First-principles data

Q: What does PBE give for HfAuGe (I4/mmm) (remark: doubtful: it includes the strain energy of another functional's geometry)?
A: The enthalpy of formation is -0.41 eV per atom.

Task: estimate the LDA result for MgZn3O4 (Cm, #8) (remark: doubtful: it includes the strain energy of another functional's geometry).
Answer: enthalpy of formation -1.92 eV per atom

Task: estimate the MACE-MPA-0 (machine-learned potential) result for Ba8As4OH2 (I4/mmm, #139).
Answer: enthalpy of formation -1.16 eV per atom

Q: What does PBEsol give for HfSi4C5 (R3m, #160) (remark: doubtful: it includes the strain energy of another functional's geometry)?
A: The enthalpy of formation is -0.16 eV per atom.

Task: estimate the r2SCAN+SOC result for Ca3GeS (Pm-3m) (remark: doubtful: it includes the strain energy of another functional's geometry).
Answer: enthalpy of formation -1.10 eV per atom

Q: What does PBEsol give for TaW3S7Te (Cm) (remark: doubtful: it includes the strain energy of another functional's geometry)?
A: The enthalpy of formation is -0.86 eV per atom.

Q: What does PET-MAD-S 1.6 (machine-learned potential) give for InAl2P3 (P3m1, #156)?
A: The enthalpy of formation is -0.59 eV per atom.

Q: What does r2SCAN give for Rh2AgCu3 (Pm, #6) (remark: doubtful: it includes the strain energy of another functional's geometry)?
A: The enthalpy of formation is 0.10 eV per atom.

Task: estimate the revTPSS result for MoRuNi2 (Pmmm, #47) (remark: doubtful: it includes the strain energy of another functional's geometry).
Answer: enthalpy of formation 0.06 eV per atom

Q: What does LDA give for B3AlAs2Bi2 (Cm, #8) (remark: doubtful: it includes the strain energy of another functional's geometry)?
A: The enthalpy of formation is 0.46 eV per atom.

Q: What does PBE give for CdGeN2 (R3m, #160) (remark: doubtful: it includes the strain energy of another functional's geometry)?
A: The enthalpy of formation is 0.36 eV per atom.

Q: What does PBE give for GeSiC2 (P63mc, #186)?
A: The enthalpy of formation is 0.07 eV per atom.

Q: What does RPBE give for Ba2CoMoO6 (Fm-3m, #225)?
A: The enthalpy of formation is -2.03 eV per atom.

Q: What does PBEsol give for Pb2GeSi (C222, #21)?
A: The enthalpy of formation is 0.38 eV per atom.

Q: What does MACE-MPA-0 (machine-learned potential) give for InSn (Pm-3m, #221)?
A: The enthalpy of formation is 0.04 eV per atom.

Q: What does PET-OMat-S (machine-learned potential) give for Ti2TaCu3 (P3m1, #156)?
A: The enthalpy of formation is 0.14 eV per atom.

Q: What does PBEsol give for Hf2Au3In3 (Amm2, #38)?
A: The enthalpy of formation is -0.27 eV per atom.

Task: estimate the PBEsol+D3(BJ) result for LiAu2 (P-3m1, #164) (remark: doubtful: it includes the strain energy of another functional's geometry).
Answer: enthalpy of formation -0.31 eV per atom

Task: estimate the PBEsol+D3(BJ) result for In2GaAs3 (Cc).
Answer: enthalpy of formation -0.18 eV per atom

Q: What does SevenNet-0 (machine-learned potential) give for K2PbSnF6 (P4/mmm, #123)?
A: The enthalpy of formation is -2.42 eV per atom.

Q: What does PBE give for a sheet of Ga2Te2S?
A: The enthalpy of formation is -0.22 eV per atom.

Task: estimate the SevenNet-0 (machine-learned potential) result for HfZr3O8 (P-4m2, #115).
Answer: enthalpy of formation -3.38 eV per atom

Task: estimate the vdW-DF result for Sn3Zr3P5N3 (P-6, #174) (remark: doubtful: it includes the strain energy of another functional's geometry).
Answer: enthalpy of formation -0.34 eV per atom

Q: What does PBEsol give for InGaSeTe (Fmmm, #69)?
A: The enthalpy of formation is -0.35 eV per atom.